Within rev-vdW-DF2, a free-standing 2D crystal of rhombohedral GeBi2Te4 [R-3m, No. 166] (1-layer) is found to have a mean nearest-neighbour distance of 3.038 Å, an out-of-plane distance between the outermost atoms of 11.07 Å and a cell parameter a of 4.334 Å.
A titanium dopant on a niobium site (Ti_Nb) (site 4 of 4) in monoclinic Nb6AsP5 [C2, No. 5] (site fraction 1/30) was studied in DFT-PBE, where its substitution energy E_sub equals -0.2 eV.